Al5P3As2(0 1 0) surface [Cm, No. 8], d_slab = 7.8 Å / WC / ionization energy: 5.5 eV
Tl2TiCl2Br4(0 0 1) surface [C2/m, No. 12], d_slab = 11.7 Å / PBEsol / ionization energy: 6.5 eV
Ge6TeSe5 [Cm], (010) surface, 5.9 Å film / PBEsol / ionization energy: 4.8 eV
SrNiO3(10-10) surface [P63mc, No. 186], d_slab = 18.5 Å / SOGGA / ionization energy: 4.0 eV
K2NaGaAs2, (010) film, about 7 Å thick / vdW-DF-cx / ionization energy: 1.8 eV
Na2TlPO4(1 0 0) surface [I-42m, No. 121], d_slab = 11.2 Å / PBEsol / ionization energy: 5.8 eV
Ga5N2As2Sb(11-20) surface [R3m, No. 160], d_slab = 7.4 Å / PBEsol / ionization energy: 4.9 eV
CdSn4Se5(1 0 0) surface [I4/m, No. 87], d_slab = 9.3 Å / PBEsol / ionization energy: 4.3 eV
TiPtO4(1 1 0) surface [I41md, No. 109], d_slab = 13.8 Å / vdW-DF2 / ionization energy: 7.2 eV
CdZn4Se2Te3(11-20) surface [R3m, No. 160], d_slab = 8.4 Å / HSE06 / ionization energy: 5.9 eV
InGaTe3(0 1 0) surface [Cc, No. 9], d_slab = 19.2 Å / SCAN+rVV10 / ionization energy: 5.5 eV
Ba3GeO(0 0 1) surface [Pnma, No. 62], d_slab = 14.9 Å / r²SCAN+D3(BJ) / ionization energy: 1.7 eV
CsAlSe2 [C2/c], (001) surface, 11.1 Å film / PBEsol / ionization energy: 5.2 eV
Zr3Ti2S10 [C2/m, No. 12], free-standing 2D crystal, 2-layer stack / MS1 / ionization energy: 6.5 eV
Bi2Si2O7(1 1 0) surface [C2/m, No. 12], d_slab = 5.6 Å / PBEsol / ionization energy: 6.3 eV
AgBO2(1 1 0) surface [I-42d, No. 122], d_slab = 14.8 Å / LDA / ionization energy: 6.1 eV
Ba2HgSb2(1 0 0) surface [Cmc21, No. 36], d_slab = 9.7 Å / vdW-DF-cx / ionization energy: 3.4 eV
Rb2LiCoCl6(11-20) surface [P-3m1, No. 164], d_slab = 13.7 Å / r²SCAN+rVV10 / ionization energy: 6.5 eV
ZrBrCl [P21/m, No. 11], free-standing 2D crystal, thickness 1 layer / LDA / ionization energy: 4.7 eV
MgInBr3 [Pnma], (010) surface, 7.8 Å film / HSEsol / ionization energy: 6.8 eV
cristobalite-type GeO2(1 0 0) surface [P41212, No. 92], d_slab = 5.0 Å / r2SCAN / ionization energy: 8.7 eV
Sn2S3Se [Cm, No. 8], free-standing 2D crystal, 2-layer stack / r²SCAN+D3(BJ) (remark: doubtful) / ionization energy: 6.8 eV
CsAgCdTe2(1 0 0) surface [I-4m2, No. 119], d_slab = 4.6 Å / r2SCAN / ionization energy: 4.6 eV
InGaSeTe [P63mc, No. 186], free-standing 2D crystal, 2-layer stack / HSE06+D3 (remark: doubtful) / ionization energy: 6.1 eV